DFT results

hybrid DFT (HSE06) predicts that AlAsO3 (space group R-3) has a calculated least direct gap of 5.86 eV and a calculated band gap with spin-orbit coupling of 5.24 eV.
hybrid DFT (HSE06) predicts that Pb2HfSe4 (space group Pbam) has a calculated least direct gap of 1.58 eV.
HSE06+D3 gives In2GaSiS3 (space group P-3m1) a calculated least direct gap of 1.59 eV, a calculated band gap with spin-orbit coupling of 1.59 eV, a density of 4.33 g/cm³ and an energy above competing phases of 37 meV/atom.
hybrid DFT (HSE06) predicts that Y2CF2 (space group P63mc) has a calculated least direct gap of 2.04 eV.
DFT (r2SCAN) gives SrB4S7 (space group Pmn21) a calculated least direct gap of 3.23 eV.
hybrid DFT (HSE06) predicts that LaDy2BiThO4Te (space group P4mm) (remark: 4f levels left out) has a calculated least direct gap of 0.80 eV.
hybrid DFT (HSE06) gives ScHf4Ir3Pt2Sn2Bi2Te (space group Imm2) a calculated least direct gap of 0.65 eV.
hybrid DFT (HSE06) gives CuSbTe2 (space group P3m1) a calculated least direct gap of 0.88 eV.
hybrid DFT (HSE06) gives LiPr2FeO6 (space group P21/c) (remark: 4f levels left out) a calculated least direct gap of 2.80 eV.
hybrid DFT (HSE06) gives TlPbTa2O5F3 (space group P21/c) a calculated least direct gap of 4.20 eV.
HSE06+D3 predicts that CuWTe2Cl (space group P3m1) has a calculated least direct gap of 1.43 eV, a density of 8.37 g/cm³ and an energy above competing phases of 28 meV/atom.
hybrid DFT (HSE06) gives La4Nd2O9 (space group C2/m) (remark: 4f levels left out) a calculated least direct gap of 5.13 eV.
hybrid DFT (HSE06) gives CuAu2VTe4 (space group P-42m) a calculated least direct gap of 1.03 eV.
r2SCAN+rVV10 predicts that TlYS2 (space group R-3m) has a calculated least direct gap of 2.88 eV.
hybrid DFT (HSE06) gives Ca2Zr7O16 (space group P-1) a calculated least direct gap of 5.45 eV and a calculated band gap with spin-orbit coupling of 5.32 eV.
hybrid DFT (HSE06) predicts that NaFeS2 (space group C2/c) has a calculated least direct gap of 2.77 eV.